Computed values

| Compound | System | Method | Remark | Hafnium 4f7/2 core-electron binding energy shift (ΔCEBE) from the same level in the substrate [eV] |
|---|---|---|---|---|
| bare, unpassivated (001) surface of the monoclinic polymorph of HfO₂ | surface Hf atom (bonded to 4 O, and to 2 F of the adsorbate; 0.8 Å below the adsorbate-free surface's top heavy atom) beside reacted SiF4 (split into F3Si (on Hf and O) and F (on Hf)), surface coverage 0.95 nm⁻² | PBEsol ΔSCF on r2SCAN+rVV10 geometries | its lab check passed, but had no case like this; the surface is metastable, as it has a lower form; other products may be lower; less sure for a transition metal in a compound | 0.32 |